Calculated properties

LAK on r2SCAN geometries gives an O atom (bonded to 1 In, 1 Ga and 2 Zn; 3.23 Å from the defect) at an O vacancy (charge +2; the missing O was bonded to 1 In, 1 Ga and 2 Zn; nearest metals Zn at 2.0 Å, Ga at 2.1 Å, Zn at 2.1 Å, In at 2.9 Å and Zn at 3.1 Å) in amorphous InGaZnO4 of low density (4.75 g/cm³) (remark: such values missed their lab check; a learned potential made the glass) a ¹⁷O quadrupolar coupling constant C_Q of 3.62 MHz.